## Pd$_3$Ca$_2$As$_2$ [C2/m]
DFT (r2SCAN) results
intraband plasma frequency: 3.38 eV
rms band velocity at the Fermi level: 4.36 ×10⁵ m/s
product of resistivity and mean free path: 19.9 ×10⁻¹⁶ Ω m²
lowest free-carrier plasma energy: 2.11 eV
maximum plasma frequency: 3.94 eV
ρ × λ (best axis): 15.2 ×10⁻¹⁶ Ω m²

## Rh$_2$Sr$_3$Sb$_4$ [C2/m]
r2SCAN+rVV10 results
intraband plasma frequency: 2.35 eV
rms band velocity at the Fermi level: 3.61 ×10⁵ m/s
product of resistivity and mean free path: 35.0 ×10⁻¹⁶ Ω m²
lowest free-carrier plasma energy: 1.06 eV
maximum plasma frequency: 3.22 eV
ρ × λ (best axis): 18.8 ×10⁻¹⁶ Ω m²